First-principles data

CaCoRh4P2 [Immm] | PBEsol | theoretical E_gap: 0.00 eV
PuSi [F-43m] | GAM (remark: not the ground state) | theoretical E_gap: 0.00 eV
Cd3HgTe4 [Fmm2, #42], uniaxial [110] strain of +0.75% | GW (G0W0 from r²SCAN) | theoretical E_gap: 1.12 eV [expt.: Cd0.75Hg0.25Te (alloy, F-43m): optical gap = 1.03 eV (film, electrodeposited, annealed at 300 C, optical absorption)]
Mg3ZnCd2S4Se2 [P1, #1] | HSE06 | theoretical E_gap: 3.23 eV